{"compound": "CuSi₂BS₆", "space_group": "I4̄2d", "method": "r2SCAN", "bulk modulus B [GPa]": 60}
{"compound": "Pr₂O₂Se", "space_group": "P3̄m1", "method": "HSE06", "remark": "4f levels left out", "calculated direct gap E_g^dir [eV]": 3.71}
{"compound": "ordered Mg₀.₅Hg₀.₅Se", "space_group": "I4̄2d", "system": "temperature: 300", "method": "HSE06", "lattice contribution to the thermal conductivity at room temperature, maximum over all directions (Boltzmann transport, HSE06) [W/mK]": 1.32, "isotropic average of κ_l at room temperature in the absence of isotopic disorder (HSE06 Boltzmann transport calculation) [W/mK]": 1.28, "τ_4ph⁻¹/τ_tot⁻¹ for heat-carrying phonons at room temperature (HSE06, Boltzmann equation) [%]": 27.7, "phonon mean free path at 50% cumulative lattice thermal conductivity at room temperature (BTE, HSE06) [nm]": 83.5, "aa component of the lattice thermal conductivity tensor at room temperature (phonon Boltzmann equation, DFT-HSE06) [W/mK]": 1.23, "κ_lat along the b axis at room temperature from the phonon Boltzmann equation in HSE06 [W/mK]": 1.23}
{"compound": "MgZn3S4", "space_group": "P-43m", "system": "temperature: 300", "method": "Boltzmann equation in r²SCAN", "avg. lattice thermal conductivity (LTC) at room temperature with the r2SCAN meta-GGA [W/mK]": 19.1, "minimum principal component of κ_ph(300 K) from the BTE at the r²SCAN level [W/mK]": 19.12, "κ_L anisotropy (max/min) at room temperature from the r²SCAN phonon BTE": 1.00, "mean phonon Γ/ω at room temperature (r2SCAN BTE) [%]": 1.33, "r2SCAN BTE coherent share of κ_lat at room temperature [%]": 1.22}
{"compound": "Li₁₆Cu₅Al₁₁", "space_group": "P4̄m2", "method": "r2SCAN", "enthalpy of formation [eV atom⁻¹]": -0.20}
{"compound": "In₃AsTe₃ (100) surface", "space_group": "Cm", "method": "r²SCAN+rVV10", "surface formation energy [J/m²]": 0.51}
{"compound": "Mg2AlN2", "space_group": "P-3m1", "system": "spin-orbit: if heavy", "method": "r2SCAN", "electron-phonon-coupling-weighted log-average phonon energy [meV]": 36.8, "λ⟨ω²⟩ (r2SCAN, with any SOC correction) [meV²]": 499}
{"compound": "DyMg₂Ir₃", "space_group": "P3̄m1", "method": "PBEsol", "volume per atom [Å³/atom]": 16.2}
{"compound": "Ca₄GaSe₃ (101) surface", "space_group": "Cmcm", "method": "r2SCAN", "surface formation energy [J/m²]": 0.54}
{"compound": "SrPt₂As₂", "space_group": "Pbcn", "system": "temperature: 600, bands: hse06, carriers: electrons, doping: 19", "method": "r²SCAN's bands fitted to HSE06's (with spin-orbit coupling)", "HSE06+SOC band gap of the bands used [eV]": 0.67}
{"compound": "Mg2Ir3Ge5", "space_group": "I-43m", "method": "r2SCAN", "bulk modulus B [GPa]": 149}
{"compound": "MnCoP4", "space_group": "P21212", "system": "(010) surface, no spin", "method": "r2SCAN", "work function φ [eV]": 5.29}
{"compound": "Ga₂HfO₅", "space_group": "C2/m", "method": "HSE06", "enthalpy of formation [eV atom⁻¹]": -2.53}
{"compound": "Cs4FeRuO6", "space_group": "P-1", "method": "r²SCAN+U", "volume per atom [Å³/atom]": 21.1}
{"compound": "TiCoB", "space_group": "Cmcm", "method": "PBEsol", "average linear CTE at room temperature from full quasi-harmonic PBEsol calculations [×10⁻⁶ K⁻¹]": 6.5, "proportion of the positive thermal expansion contribution cancelled by negative-Grüneisen phonons at room temperature in PBEsol [%]": 1}
{"compound": "Sc₄PdAu₅", "space_group": "P4/mmm", "method": "r²SCAN, from the optical spectrum", "free-carrier plasma frequency ω_p [eV]": 4.39}
{"compound": "Mg₁₅CoO₁₆", "space_group": "P4/mmm", "method": "r²SCAN+U", "calculated E_g [eV]": 3.55}
{"compound": "Sc₂Te₃", "space_group": "Fddd", "system": "temperature: 600, bands: hse06, carriers: holes, doping: 19", "method": "r²SCAN's bands fitted to HSE06's (with spin-orbit coupling)", "HSE06+SOC band gap of the bands used [eV]": 0.35}
{"compound": "Ca₆La₆ScGa₆Al₆Hf₆SbO₄₈", "space_group": "P1", "method": "r2SCAN", "mass density [g/cm3]": 5.88, "formation energy ΔE_cp relative to the most competing phases [meV per atom]": 13, "energy of cohesion [eV atom⁻¹]": 6.47}
{"compound": "TlCuCdSiS₄", "space_group": "P3₁", "method": "r2SCAN", "shear modulus of elasticity [GPa]": 25, "Young modulus [GPa]": 65}
{"compound": "InGeF₆", "space_group": "R3̄", "method": "r²SCAN+rVV10", "largest atomic magnetic moment [Bohr magnetons]": 0.18, "magnetization [T]": 0.00, "magnitude of the spin polarization at the Fermi level [%]": 0.00, "ferromagnetic stabilization energy relative to the lowest competing magnetic order [meV per magnetic atom]": -23}
{"compound": "Mg₂HfZr₃N₆ (101̄) surface", "space_group": "C2/m", "method": "r2SCAN", "work function φ [eV]": 2.11}
{"compound": "SnNbO₄", "space_group": "Cm", "method": "r²SCAN+rVV10 with independent particles and HSE06's gap, at long wavelengths", "independent-particle birefringence Δn in the long-wavelength limit": 0.031, "n(0) (IPA)": 2.34}
{"compound": "SiP", "space_group": "R3m", "method": "r²SCAN+rVV10", "net magnetization [μ_B/atom]": 0.00}